Simulation summary

When an N vacancy with added O near the interface of SiO2 on the polar faces of GaN (5.9 Å from the SiO2/N-face GaN(000-1) interface (interface 2), on the GaN side) is calculated with HSE (remark: one site in one model; not checked against measurements), the defect passivation energy with a reservoir of O2 molecules and a mid-gap Fermi level in GaN (negative for an exothermic reaction) is -5.15 eV and the passivation reaction energy (negative if exothermic) from H2O, releasing H2 (Fermi level at mid-gap of GaN) is -2.54 eV.
When an interfacial Al dangling bond backed by three N, with O added, in Si3N4 on the polar faces of Al0.25Ga0.75N (depth 0.7 Å in Al0.25Ga0.75N from interface 1 between metal-polar (0001) Al0.25Ga0.75N and Si3N4) is calculated with HSE (remark: one site in one model; the site was built around H, so may be tight; a lower structure may be missing; the passivant also bonds to other atoms; the defect moves or rebonds away from this site; not checked against measurements), the defect passivation energy with a reservoir of O2 molecules and a mid-gap Fermi level in Al0.25Ga0.75N (negative for an exothermic reaction) is -4.60 eV and the passivation reaction energy (negative if exothermic) from H2O, releasing H2 (Fermi level at mid-gap of Al0.25Ga0.75N) is -1.98 eV.